formula; case; functional; remark; result
TiO₂ (anatase, 8 f.u.) with 2 of the Ti sites occupied by B and 1 of the O sites vacant; stress-free P1 structure, lowest-energy arrangement identified; r2SCAN+rVV10; "not checked against measurements; the anatase cell is probably only metastable"; "effective coordination number of B 2.9; largest displacement of B from its ideal site 1.20 Å; largest displacement of O from its ideal site 0.49 Å"
vacancy-compensated B-doped ZrO₂ in the antipolar Pbca structure, 12.5% B on cation sites, 3.12% V_O on O sites; cell and ions relaxed to zero stress, single Zr₂₈B₄O₆₂ SQS cell; r2SCAN+rVV10; -; "effective coordination number of B 3.0; mean bond length of B 1.386 Å; effective coordination number of Zr 6.5; mean bond length of Zr 2.137 Å; effective coordination number of O 2.8; mean bond length of O 1.984 Å"
antipolar orthorhombic (Pbca) HfO2 with B on 12.5% of the cation sites and compensating vacancies on 3.12% of the O sites; stress-free, one quasi-random Hf28B4O62 cell; r2SCAN+rVV10; -; "effective coordination number of B 3.0; mean bond length of B 1.387 Å; effective coordination number of Hf 6.5; mean bond length of Hf 2.121 Å; effective coordination number of O 2.8; mean bond length of O 1.972 Å"